gas-phase reaction MnI3 → MnI2 + I
functional: PBE0-D3(BJ)
Mn-I distance to the leaving ligand in the reactant: 2.623 Å
total Wiberg-Mayer bond order to the leaving ligand: 0.45
relaxed force constant of the bond that breaks: 71 N/m
Bader charge on the leaving ligand in the reactant: -0.29 e
electronic dissociation energy to unrelaxed fragments: 137 kJ/mol